Computed values

When the reaction of adsorbed cyclo[CH(O)CHCHCHCHCH] with adsorbed O to adsorbed cyclo[CCHCH(O)CHCHCH] and OH on Rh(211) is calculated with harmonic transition-state theory on r²SCAN+rVV10//rev-vdW-DF2 (remark: the same calculation in rev-vdW-DF2 missed its lab check on barriers; a lower minimum lies just before the saddle; the slab's lower magnetic state isn't used), the log10 of the forward rate constant in s⁻¹ (200 °C, per site at unit coverages) is 3.8, the log10 of the forward rate constant in s⁻¹ (300 °C, per site at unit coverages) is 5.4 and the log10 of the forward rate constant in s⁻¹ (400 °C, per site at unit coverages) is 6.5.

We ran harmonic transition-state theory on RPBE//rev-vdW-DF2 on the reaction SiCl2N(CH3)2* → SiClN(CH3)2* + Cl* on Ni-terminated δ-Ni2Si(100) (axes b < a < c) and found that its log10 of the forward rate constant in s⁻¹ (200 °C) is 9.0, its log10 of the forward rate constant in s⁻¹ (300 °C) is 9.6, its log10 of the forward rate constant in s⁻¹ (400 °C) is 10.1 and its log10 of the backward rate constant in s⁻¹ (300 °C, per site at unit coverages) is 8.9.

When the surface dissociation step SiHCl<sub>3</sub>* + * → SiHCl<sub>2</sub>* + Cl* on Co/Si-terminated CoSi<sub>2</sub>(110) is calculated with harmonic transition-state theory on RPBE//rev-vdW-DF2 (remark: it probably has a faster way to split; the reactant is unbound in this method, so this means little), the log10 of the forward rate constant in s⁻¹ (200 °C) is 5.2, the log10 of the forward rate constant in s⁻¹ (300 °C) is 6.4 and the log10 of the forward rate constant in s⁻¹ (400 °C) is 7.2.

When the surface dissociation step SiH<sub>2</sub>F<sub>2</sub>* + * → SiH<sub>2</sub>F* + F* on Ni/Si-terminated NiSi(111) is calculated with harmonic transition-state theory on RPBE//rev-vdW-DF2 (remark: the reactant is unbound in this method, so this means little), the log10 of the forward rate constant in s⁻¹ (200 °C) is 3.6, the log10 of the forward rate constant in s⁻¹ (300 °C) is 4.9 and the log10 of the forward rate constant in s⁻¹ (400 °C) is 5.9.

We ran harmonic transition-state theory on RPBE//rev-vdW-DF2 on the reaction CCCCC* → CCC* + C2* on Al-terminated RuAl(100) and found that its log10 of the forward rate constant in s⁻¹ (200 °C) is -5.4, its log10 of the forward rate constant in s⁻¹ (300 °C) is -2.2, its log10 of the forward rate constant in s⁻¹ (400 °C) is 0.0 and its log10 of the backward rate constant in s⁻¹ (300 °C, per site at unit coverages) is 6.3.

When the bond-breaking step NH<sub>3</sub>* → NH<sub>2</sub>* + hydrogen adatom on molybdenum (110) with a preadsorbed N(CH<sub>3</sub>)<sub>2</sub> density of 2.7 nm⁻² (1.12 nm² cell) is calculated with harmonic transition-state theory on optB88-vdW//rev-vdW-DF2 (remark: the same calculation in rev-vdW-DF2 missed its lab check on clean surfaces' barriers), the log10 of the forward rate constant in s⁻¹ (200 °C) is 7.3, the log10 of the forward rate constant in s⁻¹ (300 °C) is 8.1, the log10 of the forward rate constant in s⁻¹ (400 °C) is 8.7 and the log10 of the backward rate constant in s⁻¹ (300 °C, per site at unit coverages) is -1.5.

We ran harmonic transition-state theory on r²SCAN+rVV10//rev-vdW-DF2 on the surface reaction cyclo[CH<sub>2</sub>CHCHCHCHCHCHCH](ads) → cyclo[CCHCH<sub>2</sub>CHCHCHCHCH](ads) + H(ads) on Cu(111) (remark: the same calculation in rev-vdW-DF2 missed its lab check on barriers) and found that its log10 of the forward rate constant in s⁻¹ (200 °C) is -0.6, its log10 of the forward rate constant in s⁻¹ (300 °C) is 1.9, its log10 of the forward rate constant in s⁻¹ (400 °C) is 3.6 and its log10 of the backward rate constant in s⁻¹ (300 °C, per site at unit coverages) is 7.0.

When the surface reaction NH<sub>2</sub>N(ads) → NH<sub>2</sub>(ads) + N(ads) on ε-TaN(10-11) with N termination is calculated with harmonic transition-state theory on rev-vdW-DF2 (remark: this method missed its lab check on barriers), the log10 of the forward rate constant in s⁻¹ (200 °C) is 9.6, the log10 of the forward rate constant in s⁻¹ (300 °C) is 10.3, the log10 of the forward rate constant in s⁻¹ (400 °C) is 10.8 and the log10 of the backward rate constant in s⁻¹ (300 °C, per site at unit coverages) is -9.4.

When the reaction MoO2Br* → MoO2* + Br* on Mo/N-terminated β-Mo2N(001) is calculated with harmonic transition-state theory on rev-vdW-DF2 (remark: this method missed its lab check on barriers; the barrier may be too low, as DFT didn't follow the whole path), the log10 of the forward rate constant in s⁻¹ (200 °C) is 6.5, the log10 of the forward rate constant in s⁻¹ (300 °C) is 7.6, the log10 of the forward rate constant in s⁻¹ (400 °C) is 8.4 and the log10 of the backward rate constant in s⁻¹ (300 °C, per site at unit coverages) is 2.0.

We ran harmonic transition-state theory on RPBE//rev-vdW-DF2 on the reaction Hf(N(CH3)2)2* → Hf(N(CH3)2)* + N(CH3)2* on Si-terminated HfSi(210) (axes b < c < a) (remark: the saddle has no imaginary mode on a rigid slab) and found that its log10 of the forward rate constant in s⁻¹ (200 °C) is -1.7, its log10 of the forward rate constant in s⁻¹ (300 °C) is 0.9, its log10 of the forward rate constant in s⁻¹ (400 °C) is 2.8 and its log10 of the backward rate constant in s⁻¹ (300 °C, per site at unit coverages) is 8.6.

When SiH<sub>3</sub>N(CH<sub>3</sub>)<sub>2</sub>* → N(CH<sub>3</sub>)<sub>2</sub>* + SiH<sub>3</sub>* on Si-terminated C54-TiSi<sub>2</sub>(111) is calculated with harmonic transition-state theory on RPBE//rev-vdW-DF2 (remark: only an estimate, as no saddle converged), the log10 of the forward rate constant in s⁻¹ (200 °C) is 8.8, the log10 of the forward rate constant in s⁻¹ (300 °C) is 9.5, the log10 of the forward rate constant in s⁻¹ (400 °C) is 9.9, the log10 of the backward rate constant in s⁻¹ (300 °C, per site at unit coverages) is 9.5 and the log10 of the reaction probability per collision from the gas (300 °C) is -8.9.

When the reaction CH3C(O)CHCHCHCH* → CH3C(O)CHCCHCH* + H* on Ir(111) is calculated with harmonic transition-state theory on RPBE//rev-vdW-DF2, the log10 of the forward rate constant in s⁻¹ (200 °C) is 9.3, the log10 of the forward rate constant in s⁻¹ (300 °C) is 10.1, the log10 of the forward rate constant in s⁻¹ (400 °C) is 10.6 and the log10 of the backward rate constant in s⁻¹ (300 °C, per site at unit coverages) is 6.3.